| Crystal | Space group | Functional | Remark | Result |
|---|---|---|---|---|
| Y₅In₂Ga | No. 55 | DFT-r2SCAN | - | DOS at the Fermi level 0.67 per eV per atom |
| AgInF5 | Immm | r2SCAN shifted to the HSE06 gap | - | refractive index at 589 nm for light polarized along a 1.71; refractive index along the b axis at 589 nm 1.57; n_c(589 nm) 1.80 |
| matsubaraite (Sr₄Ti₅Si₄O₂₂) | No. 12 | DFT-r2SCAN | - | compression modulus 141 GPa |
| Ba₈NiAgAu₂ | No. 10 | DFT-r2SCAN | metallic, and in good metals electrons carry most of the heat | ratio of bulk modulus to shear modulus 2.36; compressional wave velocity 2.30 km s⁻¹; transverse elastic wave velocity v_t 1.19 km s⁻¹; average speed of sound 1.34 km s⁻¹; Debye temperature 109 K; κ_L,min 0.20 W/mK |